{"formula": "GaPtS", "sg": "P21", "case": "(100) surface plane, 11.0 Å thick film", "xc": "DFT (PBEsol)", "E_vac − E_VBM [eV]": 5.11}
{"formula": "Cl4Cs2O2Pu", "sg": "C2/m", "case": "(001) surface plane, 17.7 Å thick film", "xc": "HSE06 hybrid DFT", "E_vac − E_VBM [eV]": 7.65}
{"formula": "Al4As3InP2", "sg": "Cm", "case": "(010) surface plane, 8.0 Å thick film", "xc": "DFT (PBEsol)", "E_vac − E_VBM [eV]": 5.49}
{"formula": "Cs4O4Ru", "case": "slab cut parallel to the (010) plane, thickness ≈ 13 Å, indices referred to the ordered cell, S substituted for the outermost O", "xc": "HSE06 hybrid DFT", "E_vac − E_VBM [eV]": 2.47}
{"formula": "GeTe6Ti", "sg": "C2/m", "case": "two-dimensional structure, layer number N = 1", "xc": "optB86b-vdW", "E_vac − E_VBM [eV]": 4.91}
{"formula": "ZrS2", "case": "(001) film, about 13 Å thick, with O for the outermost S", "xc": "HISS+SOC", "E_vac − E_VBM [eV]": 6.14}
{"formula": "Sr2InReO6", "sg": "P21/c", "case": "(010) surface, 8.6 Å film", "xc": "r2SCAN meta-GGA", "E_vac − E_VBM [eV]": 4.23}
{"formula": "YCuSe2", "sg": "P3m1", "case": "(11-20) surface, 4.0 Å film", "xc": "DFT (PBEsol)", "E_vac − E_VBM [eV]": 5.11}
{"formula": "Cd5SSe3Te", "sg": "R3m", "case": "(11-20) surface plane, 8.6 Å thick film", "xc": "PBEsol+D3", "E_vac − E_VBM [eV]": 5.57}
{"formula": "Al2GaPSb2", "sg": "Imm2", "case": "(100) surface plane, 4.2 Å thick film", "xc": "MS1", "E_vac − E_VBM [eV]": 5.50}
{"formula": "Br2Cl4Cs2Sn", "sg": "I4/mmm", "case": "(100) surface plane, 7.5 Å thick film", "xc": "HSE06 hybrid DFT", "E_vac − E_VBM [eV]": 7.75}
{"formula": "LaO4Y", "sg": "Cm", "case": "(010) surface plane, 7.9 Å thick film", "xc": "r2SCAN meta-GGA", "E_vac − E_VBM [eV]": 4.13}
{"formula": "BaFGaSb", "sg": "P4/nmm", "case": "(101) surface plane, 8.3 Å thick film", "xc": "optB86b-vdW", "E_vac − E_VBM [eV]": 4.03}
{"formula": "N5Sc4Y", "sg": "I4/m", "case": "(100) surface plane, 14.4 Å thick film", "xc": "HSE06 hybrid DFT", "E_vac − E_VBM [eV]": 3.96}
{"formula": "GeSi2Sn", "sg": "Fmm2", "case": "(010) surface plane, H-capped slab of thickness 19.4 Å", "xc": "DFT-LDA", "E_vac − E_VBM [eV]": 4.32}
{"formula": "Mo2N3", "sg": "Cm", "case": "(010) surface plane, 8.5 Å thick film", "xc": "HISS", "E_vac − E_VBM [eV]": 4.64}